First-principles data

Compound  System  Functional  Remark  Result
interstitial H in a stack of amorphous HfO2 and amorphous SiO2 between TiN(001) electrodes with 1.7 more O per nm²  8.5 Å from the electrode's outer plane at interface 1 (with the amorphous HfO2) and 3.7 Å from the boundary between the oxides, in the amorphous HfO2, 8.6×10¹³ per cm²  LAK  one site in one model; the charge is unsure  equilibrium defect charge state at the electrode's Fermi level -1 e
Cl on O's site in a stack of monoclinic HfO2(010) between Mo(110) electrodes  9.9 Å from the electrode's outer plane at interface 1, in the monoclinic HfO2, at a site bonded to 3 Hf, 9.4×10¹³ per cm²  LAK  one site in one model  equilibrium defect charge state at the electrode's Fermi level 1 e; Bader electrons gained by the electrode from the defect 0.24; net Bader charge of the Cl atom -0.71 e